We ran DFT (r2SCAN) on K<sub>3</sub>LuO<sub>8</sub>P<sub>2</sub> (space group P-3, No. 147) and found that its P–O nearest-neighbor distance is 1.51 angstrom, its Lu–O nearest-neighbor distance is 2.18 angstrom and its K–O nearest-neighbor distance is 2.61 angstrom.
When GeLa<sub>3</sub>Te<sub>2</sub> (space group C2/c, No. 15) is calculated with r2SCAN+rVV10, the La–Ge nearest-neighbor distance is 3.07 angstrom and the La–Te nearest-neighbor distance is 3.21 angstrom.
We ran DFT (r2SCAN) on Ru2SbTe3 (space group Pm) and found that its Ru–Sb nearest-neighbor distance is 2.62 angstrom and its Ru–Te nearest-neighbor distance is 2.62 angstrom.
We ran DFT (r2SCAN) on Sc5Sn2Sb (space group I4/mcm) and found that its Sc–Sn nearest-neighbor distance is 2.92 angstrom and its Sc–Sb nearest-neighbor distance is 3.13 angstrom.
We ran r2SCAN+rVV10 on CsGeRbSeTe<sub>2</sub> (space group C2/m, No. 12) and found that its Ge–Se nearest-neighbor distance is 2.45 angstrom, its Ge–Te nearest-neighbor distance is 2.52 angstrom, its Rb–Te nearest-neighbor distance is 3.58 angstrom and its Cs–Te nearest-neighbor distance is 3.83 angstrom.
When Al<sub>8</sub>IrLa<sub>2</sub> (space group P4/mmm, No. 123) is calculated with DFT (r2SCAN), the Ir–Al nearest-neighbor distance is 2.56 angstrom, the Al–Al nearest-neighbor distance is 2.65 angstrom and the La–Al nearest-neighbor distance is 3.10 angstrom.
We ran r2SCAN+rVV10 on CsKS<sub>3</sub>U (space group C2/c, No. 15) and found that its U–S nearest-neighbor distance is 2.53 angstrom, its K–S nearest-neighbor distance is 3.05 angstrom and its Cs–S nearest-neighbor distance is 3.67 angstrom.
We ran DFT (r2SCAN) on Ge<sub>2</sub>NdPt<sub>2</sub> (space group P4/nmm, No. 129) and found that its Pt–Ge nearest-neighbor distance is 2.47 angstrom and its Nd–Ge nearest-neighbor distance is 3.28 angstrom.
When Pd7CuAs2 (space group I4/mmm) is calculated with DFT (r2SCAN), the Pd–As nearest-neighbor distance is 2.47 angstrom, the Pd–Cu nearest-neighbor distance is 2.74 angstrom and the Pd–Pd nearest-neighbor distance is 2.74 angstrom.
When Cs<sub>3</sub>O<sub>4</sub>Sb (space group Pnma, No. 62) is calculated with r2SCAN+rVV10, the Sb–O nearest-neighbor distance is 1.88 angstrom and the Cs–O nearest-neighbor distance is 2.85 angstrom.
When LiPRa (space group Pnma, No. 62) is calculated with r2SCAN+rVV10, the Li–P nearest-neighbor distance is 2.56 angstrom and the Li–Ra nearest-neighbor distance is 3.26 angstrom.
When Be<sub>17</sub>Nb<sub>2</sub> (space group R-3m, No. 166) is calculated with DFT (r2SCAN), the Be–Be nearest-neighbor distance is 2.11 angstrom and the Nb–Be nearest-neighbor distance is 2.59 angstrom.
When Au<sub>8</sub>InMg<sub>2</sub> (space group Immm, No. 71) is calculated with DFT (r2SCAN), the Au–In nearest-neighbor distance is 2.72 angstrom, the Mg–Au nearest-neighbor distance is 2.75 angstrom and the Au–Au nearest-neighbor distance is 2.84 angstrom.
When AuGa<sub>3</sub>Zr<sub>4</sub> (space group Pmm2, No. 25) is calculated with DFT (r2SCAN), the Ga–Ga nearest-neighbor distance is 2.56 angstrom, the Au–Ga nearest-neighbor distance is 2.62 angstrom and the Zr–Ga nearest-neighbor distance is 2.80 angstrom.
We ran r2SCAN+rVV10 on C<sub>10</sub>H<sub>4</sub>Cl<sub>2</sub>N<sub>4</sub>S<sub>4</sub> (space group P2<sub>1</sub>/c, No. 14) and found that its C–H nearest-neighbor distance is 1.08 angstrom, its C–N nearest-neighbor distance is 1.28 angstrom, its N–S nearest-neighbor distance is 1.64 angstrom, its C–Cl nearest-neighbor distance is 1.71 angstrom and its C–S nearest-neighbor distance is 1.79 angstrom.
We ran DFT (r2SCAN) on Rb3Ag2HP4O14 (space group P-1) and found that its H–O nearest-neighbor distance is 1.20 angstrom, its P–O nearest-neighbor distance is 1.50 angstrom, its Ag–O nearest-neighbor distance is 2.13 angstrom and its Rb–O nearest-neighbor distance is 2.88 angstrom.
When C7H4BrN3O2 (space group P21/c) is calculated with r2SCAN+rVV10, the H–N nearest-neighbor distance is 1.01 angstrom, the C–H nearest-neighbor distance is 1.08 angstrom, the C–N nearest-neighbor distance is 1.16 angstrom, the O–N nearest-neighbor distance is 1.23 angstrom, the C–C nearest-neighbor distance is 1.37 angstrom and the C–Br nearest-neighbor distance is 1.89 angstrom.
When AsFrNa<sub>2</sub>S<sub>4</sub> (space group I-42m, No. 121) is calculated with r2SCAN+rVV10, the As–S nearest-neighbor distance is 2.17 angstrom, the Na–S nearest-neighbor distance is 2.83 angstrom and the Fr–S nearest-neighbor distance is 3.52 angstrom.
When CdF<sub>4</sub>K<sub>2</sub> (space group Pbam, No. 55) is calculated with DFT (r2SCAN), the Cd–F nearest-neighbor distance is 2.18 angstrom and the K–F nearest-neighbor distance is 2.60 angstrom.
When SrCa2Fe6As6 (space group C2/m) is calculated with DFT (r2SCAN), the Fe–As nearest-neighbor distance is 2.42 angstrom, the Ca–As nearest-neighbor distance is 3.18 angstrom and the Sr–As nearest-neighbor distance is 3.20 angstrom.
When Li2InBr3 (space group P-4m2) is calculated with r2SCAN+rVV10, the Li–Br nearest-neighbor distance is 2.49 angstrom and the In–Br nearest-neighbor distance is 3.43 angstrom.
We ran DFT (r2SCAN) on GeTaW (space group P-62m, No. 189) and found that its W–Ge nearest-neighbor distance is 2.49 angstrom and its Ta–Ge nearest-neighbor distance is 2.72 angstrom.
When Au<sub>4</sub>CuPd<sub>5</sub> (space group P4/mmm, No. 123) is calculated with DFT (r2SCAN), the Pd–Cu nearest-neighbor distance is 2.59 angstrom, the Au–Au nearest-neighbor distance is 2.84 angstrom and the Pd–Au nearest-neighbor distance is 2.84 angstrom.
We ran DFT (r2SCAN) on TbRhSi3 (space group I4mm) and found that its Rh–Si nearest-neighbor distance is 2.32 angstrom and its Tb–Si nearest-neighbor distance is 3.05 angstrom.
We ran DFT (r2SCAN) on Ge<sub>3</sub>Np (space group Pm-3m, No. 221) and found that its Np–Ge nearest-neighbor distance is 3.01 angstrom.
When Ru<sub>2</sub>Sn<sub>3</sub>Ti<sub>3</sub> (space group P-62m, No. 189) is calculated with DFT (r2SCAN), the Ti–Ru nearest-neighbor distance is 2.71 angstrom and the Ru–Sn nearest-neighbor distance is 2.77 angstrom.
We ran DFT (r2SCAN) on Ga<sub>3</sub>SiY<sub>4</sub> (space group Pmm2, No. 25) and found that its Ga–Si nearest-neighbor distance is 2.55 angstrom, its Ga–Ga nearest-neighbor distance is 2.58 angstrom, its Y–Ga nearest-neighbor distance is 3.03 angstrom and its Y–Si nearest-neighbor distance is 3.03 angstrom.
When Al<sub>4</sub>BaZn<sub>2</sub> (space group Cmmm, No. 65) is calculated with DFT (r2SCAN), the Zn–Al nearest-neighbor distance is 2.64 angstrom and the Ba–Zn nearest-neighbor distance is 3.37 angstrom.
When GeMg<sub>2</sub>Se<sub>4</sub> (space group I-42m, No. 121) is calculated with r2SCAN+rVV10, the Ge–Se nearest-neighbor distance is 2.36 angstrom and the Mg–Se nearest-neighbor distance is 2.57 angstrom.
When H<sub>3</sub>NiO<sub>7</sub>SY (space group Pnma, No. 62) is calculated with r2SCAN+U, the H–O nearest-neighbor distance is 0.97 angstrom, the S–O nearest-neighbor distance is 1.47 angstrom, the Ni–O nearest-neighbor distance is 2.02 angstrom and the Y–O nearest-neighbor distance is 2.28 angstrom.
When DyErAg2Te4 (space group Cmm2) is calculated with r2SCAN+rVV10, the Ag–Te nearest-neighbor distance is 2.87 angstrom, the Er–Te nearest-neighbor distance is 2.99 angstrom and the Dy–Te nearest-neighbor distance is 3.02 angstrom.
When C<sub>15</sub>H<sub>13</sub>N<sub>5</sub>O<sub>2</sub> (space group Pc, No. 7) is calculated with r2SCAN+rVV10, the H–O nearest-neighbor distance is 0.99 angstrom, the H–N nearest-neighbor distance is 1.04 angstrom, the C–H nearest-neighbor distance is 1.08 angstrom, the C–O nearest-neighbor distance is 1.23 angstrom, the C–N nearest-neighbor distance is 1.29 angstrom and the N–N nearest-neighbor distance is 1.30 angstrom.